1. Pd2PtZn in P4/mmm: DFT-r2SCAN resistivity–mean free path product along the worst axis 7.20 ×10⁻¹⁶ Ω m²